Computed values

compound, symmetry, case, method, remark, result
SiC, P6₃mc, "Si-site Mo at the Si-core Frank partial dislocation of vacancy character, 4H polytype, Burgers vector 1/4[0001], line along ⟨11-20⟩, fault plane (0001), lowest core structure found, one defect per 12.3 Å of line", DFT-r2SCAN, -, "distance between molybdenum and its closest atom in the bulk, charge 0 2.03 Å; Lowdin charge of Mo, bulk defect in charge state 0 0.96 e; Hirshfeld μ(Mo), bulk site, charge state 0 1.46 μB; relaxation volume in the bulk, charge state 0 7.7 Å^3"
an extra Mo atom in amorphous Ta3N5, -, "charge +4, mean over cells' lowest sites", DFT-r2SCAN, this method missed its lab check; a learned potential made the glass, shortest Mo–X distance (X = any atom) 1.83 Å